crystal	space group	method	ħω_ph at 50% of cumulative ρ(77 K) [meV]
Zr6N	P-31m	DFT-r2SCAN	15
cubic Laves phase CaPt2	-	DFT-r2SCAN	9.5
Zr3GeN	Cmcm	DFT-r2SCAN	19
Nb3Te2	I4/mmm	DFT-r2SCAN	13
Y2CoAl4Ge2	I4/mmm	DFT-r2SCAN	18
D023 TiAl3	-	DFT-r2SCAN	27
Ta5Se2	I4/mmm	PBEsol + SOC	13
Ti5GaAl4	P4/mmm	DFT-r2SCAN	17
LaMg2AuSn	I4mm	PBEsol + SOC	7.6
ScIr2In	P4/mmm	DFT-r2SCAN	12
Sc2RuIn	P4/mmm	DFT-r2SCAN	11
Sc2Ru12P7	P-6	DFT-r2SCAN	18